Calculated properties

Q: What does r2SCAN+rVV10 give for HF on AlN(10-10) (F on every top Al, H on every top N, one each) (coverage 1.08 per nm², intact)?
A: The shortest hydrogen bond (F-H···F), adsorbate H to acceptor is 1.79 angstrom and the maximum change in F–H bond length upon adsorption is 0.018 angstrom.

Q: What does RPBE//r2SCAN+rVV10 give for H2 adsorbed on a full inhibitor layer of pyridine (bound by pyridine → C5H4N* + ½ H2; 4.5 per nm²) on bare TiN(100) (1.78 nm² cell) (remark: r2SCAN+rVV10 missed its lab check on layers' densities and losses)?
A: The energy of molecular adsorption, with negative values meaning bound is 0.25 eV.

Task: estimate the RPBE ΔSCF on r2SCAN+rVV10 geometries result for a C atom (bonded to 2 H, C and Ru) of intact adsorbed RuCpEt(CO)2 on bare Ru(0001) (coverage 0.99 per nm²) (remark: not checked against measurements; at best metastable, as a reacted form is lower).
Answer: core-level C 1s binding-energy shift (relative to C bonded to 2 H, C and Ru in gaseous RuCpEt(CO)2, after adding the adsorbate-free surface's work function) -1.01 eV

Q: What does rev-vdW-DF2 give for Al(N(CH3)2)2Cl adsorbed on Al-terminated Al3Ti(110) (remark: this method missed its lab check on binding energies)?
A: The Gibbs free energy change on adsorption (harmonic) at 200 °C and 10 Pa is -1.24 eV, the Gibbs free energy change on adsorption (harmonic) at 300 °C and 10 Pa is -0.92 eV and the Gibbs free energy change on adsorption (harmonic) at 400 °C and 10 Pa is -0.61 eV.

Q: What does r2SCAN+rVV10 give for the reaction Si-H + H2S → Si-SH + H2 of one molecule with one Si-H bond in a-SiCN:H (39 at.% H, Si36N22C28H54) (at one 1.49 Å bond picked as typical, with the attacked Si bonded to H at 1.49, N at 1.74, N at 1.75 and C at 1.88 Å, and the leaving H to 1 Si) (remark: this method missed its lab check on reaction energies; the glass is a bond-switching model)?
A: The ΔG_rxn (25 °C, gas-phase byproduct, each gas at 1 bar) is -0.32 eV, the ΔG_rxn (400 °C, gas-phase byproduct, each gas at 1 bar) is -0.20 eV and the ΔG_rxn (900 °C, gas-phase byproduct, each gas at 1 bar) is -0.09 eV.

Q: What does TASK give for V_O–Se complex near the a-SiO2/a-InGaZnO4 interface, model 2 (0.5 Å into the amorphous InGaZnO4 from interface 1) (remark: one site in one model; a metastable level in HSE06; the glass itself may hold the carrier; includes a wider rearrangement of the stack; the same calculation in HSE06 missed its lab check)?
A: The +2/+1 CTL referenced to the VBM of amorphous InGaZnO4 is 0.87 eV and the +1/0 CTL referenced to the VBM of amorphous InGaZnO4 is 0.28 eV.

Q: What does ωB97M-V//ωB97X-D3(BJ) give for gaseous MoO (name: molybdenum monoxide) (remark: not checked against measurements)?
A: The ionization energy without geometry relaxation is 7.65 eV and the vertical electron affinity (VEA) is 1.17 eV.

Q: What does transition-state theory on rev-vdW-DF2//r2SCAN+rVV10 give for the reaction Mo(CO)6 → MoC6O6(NH2)* (in which the surface's Si-N bond parts, with what it took from the surface in brackets) at a full inhibitor layer of butanal (bound by butanal → C4H8O*; 0.9 per nm²) on amorphous Si3N4 with 4.3×10¹⁴ cm⁻² NH2 and 4.3×10¹⁴ cm⁻² NH (1.16 nm² cell, gas at 10 Pa) (remark: not checked against measurements; from a constrained structure, not a true saddle; its edge-sharing tetrahedra may be unusually reactive; one patch of a glass that a learned potential made; the product can fall back, so it assumes a further step that takes 1 s; the slab has a lower form; with estimated vibrations)?
A: The log10 of the net turnover frequency in s⁻¹ at 150 °C, neglecting competing reactions is -11.8, the log10 of the net turnover frequency in s⁻¹ at 250 °C, neglecting competing reactions is -10.2 and the log10 of the net turnover frequency in s⁻¹ at 350 °C, neglecting competing reactions is -10.6.

Task: estimate the PBE0-D3(BJ)//ωB97X-D3(BJ) result for the gas-phase ion-pair formation e⁻ + ZnH(iPr) → ZnH⁻ + iPr⁺ + e⁻ (remark: not checked against measurements).
Answer: thermochemical threshold at 0 K 9.09 eV

Q: What does ωB97X-D3(BJ) give for gaseous GeH2(NMe2)⁻ (singlet, anion of: (dimethylamido)dihydridogermanium)?
A: The shortest center-to-ligand Ge-H distance is 1.610 angstrom, the maximum Ge–H distance (central atom to ligand) is 1.634 angstrom, the distance between Ge and N is 1.952 angstrom, the H–Ge–H valence angle is 93 degrees, the smallest angle subtended at germanium by its hydrogen and nitrogen neighbours is 95 degrees and the largest H–Ge–N bond angle is 96 degrees.

Task: estimate the HSE06 result for oxygen interstitial (O_i) in low-density amorphous InGaZnO4, density 4.75 g/cc (at a site where it rests at charge 0 as a peroxide ion, with O bonded to Ga at 1.90 Å, In at 2.28 Å, and O bonded to Zn at 2.15 Å, In at 2.25 Å, In at 2.26 Å) (remark: a learned potential made the glass; not checked against measurements, and a related check on crystals missed; a single hole may be bound too weakly; one site in one model).
Answer: trap depth E_c − E_t (0/-) 0.72 eV and trap level E_t − E_v (0/-) 1.89 eV

Q: What does harmonic transition-state theory on rev-vdW-DF2 give for the splitting of an adsorbed C2H6 molecule into 2 CH3 adspecies on Ir(111) (remark: this method missed its lab check on barriers; only an estimate, as no saddle converged)?
A: The lg(k_fwd/s⁻¹) at 200 °C is -7.5, the lg(k_fwd/s⁻¹) at 300 °C is -4.4, the lg(k_fwd/s⁻¹) at 400 °C is -2.2, the log10 of the reverse reaction rate per site in s⁻¹ at unit coverages and 300 °C is -4.6 and the log10 of the reactive sticking probability at 300 °C is -16.3.